crystal  symmetry  case  functional  remark  result
Nb-Pt-Ni compound Nb2PtNi3  Pmm2, No. 25  -  DFT-HSE06  doubtful: it includes the strain energy of another functional's geometry  heat of formation -0.37 eV atom⁻¹
MoCs2I3Br3  P-3m1, No. 164  -  DFT-r2SCAN  -  magnetization M 0.22 μB/atom
Mn-Fe-Pb-Ga compound Mn4Fe2PbGa  P-4m2, No. 115  -  DFT-r2SCAN  not the ground state  density of states within about 0.2 eV of the Fermi energy 0.624 states/eV per atom; near-EF spin polarization -45.47 %; largest local magnetic moment (spin contribution) 3.431 μ_B
Pt4NbS6Se4  P3m1, No. 156  uniaxial [11-20] strain of +2.4%  rev-vdW-DF2  -  density of states within about 0.4 eV of the Fermi energy 0.287 states/eV per atom; ΔE vs. the undeformed cell 4.438 meV/atom; uniaxial tensile stress (negative in compression) 3.052 GPa
Pb2CdH6  I4/mmm  -  DFT-r2SCAN  -  volume 12.7 Å³ per atom
cesium sodium arsenide CsNa2As  Pmmn, No. 59  -  MACE-MPA-0 (machine-learned potential)  -  volume 34.0 Å³ per atom
Pd2CuSn  P4/mmm  -  DFT-HSE06  -  volume 15.5 Å³ per atom
In4Al2Sb3As3  P3m1  -  DFT-PBEsol  -  volume 29.5 Å³ per atom
HfTl2Br5I  I4mm, No. 107  -  r2SCAN+rVV10  -  theoretical Eg (direct) 3.037 eV
Ag-Au-In compound AgAu6In2  C2/m, No. 12  -  SCAN  doubtful: it includes the strain energy of another functional's geometry  heat of formation -0.15 eV atom⁻¹
AuCu3-type Al3Pu  -  -  DFT-HSE06  -  volume 19.4 Å³ per atom
strontium scandium oxide Sr2Sc2O5  P4/mmm, No. 123  -0.75% equibiaxial strain in (100)  DFT-HSE06  -  theoretical Eg (direct) 3.522 eV; ΔE vs. the undeformed cell 0.483 meV/atom; mean in-plane stress σ∥ (positive = tensile) -0.764 GPa
Nb5Mn3  P4/mmm  -  PET-OMat-S (machine-learned potential)  -  isotropic shear modulus μ (Hill approximation) 68.15 GPa; E_Hill 182.5 GPa; elastic stiffness coefficient c11 314.9 GPa; elastic stiffness coefficient c12 114.7 GPa; elastic stiffness coefficient c13 138.3 GPa; elastic stiffness coefficient c33 289.1 GPa
InBN2  R3m, No. 160  -  PET-OMAD-S (machine-learned potential)  without LO-TO splitting  maximum zone-center phonon frequency (no LO-TO splitting) 1143 1/cm
Fe6Al2SnPb3  Imm2  at 9 GPa  DFT-r2SCAN  -  density of states within about 0.4 eV of the Fermi energy 0.423 states/eV per atom; near-EF spin polarization -21.45 %; largest local magnetic moment (spin contribution) 2.392 μ_B
GeI3  R-3, No. 148  -  DD-RSH-CAM  -  theoretical Eg (direct) 3.878 eV